First-principles data

With r²SCAN, we obtain for a Si dangling bond (backed by two Si and one Ge, a centre of the Pb family) with added F near the interface of SiO2 on Si0.5Ge0.5(001) coherently strained to Si (0.9 Å into the Si0.5Ge0.5 from interface 1) (remark: one site in one model; the site was built around H, so may be tight; a lower structure may be missing; not checked against measurements) a passivation reaction energy (negative if exothermic) exchanging atoms with F2 molecules (Fermi level at mid-gap of Si0.5Ge0.5) of -4.78 eV and a passivation reaction energy (negative if exothermic) from HF, releasing 1/2 H2 (Fermi level at mid-gap of Si0.5Ge0.5) of -1.97 eV. With HSE06, we obtain for a V_O–F pair near the monoclinic HfO2(001)/amorphous SiO2 heterointerface (2.5 Å into the monoclinic HfO2 from interface 1) (remark: one site in one model; not checked against measurements) a passivation reaction energy (negative if exothermic) exchanging atoms with F2 molecules (Fermi level at mid-gap of monoclinic HfO2) of -5.08 eV and a passivation reaction energy (negative if exothermic) from HF, releasing 1/2 H2 (Fermi level at mid-gap of monoclinic HfO2) of -2.17 eV.